{"formula": "Cu", "sg": "Fm-3m", "case": "solute Sb on the (100) surface, unreconstructed, with the step along [011], on the vicinal (9 -1 1) surface with terraces 11.4 Å wide, one Sb per 7.6 Å of step, with Sb attached to the step as an adatom", "xc": "DFT (PBEsol)", "remark": "converged only to about 0.04 eV", "ΔΦ relative to the clean surface [eV]": 0.01}
{"formula": "Co", "sg": "Fm3̄m, cubic", "case": "aluminum impurity atom on the (111) facet, unreconstructed, with the B step (close-packed, with a triangular microfacet), on the vicinal (332) surface with terraces 11.3 Å wide, one Al per 7.3 Å of step, with Al in place of a top-layer Co atom in the terrace's middle", "xc": "DFT (PBEsol)", "remark": "converged only to about 0.04 eV", "ΔΦ relative to the clean surface [eV]": -0.02}